{"formula": "Tb5Mn2O12", "sg": "C2/m", "xc": "HSE06", "remark": "4f levels left out", "calculated minimum direct energy gap [eV]": 0.21}
{"formula": "K2TlUCl6", "sg": "C2/m", "xc": "r2SCAN+U", "calculated minimum direct energy gap [eV]": 2.27, "calculated Eg (with SOC) [eV]": 1.66}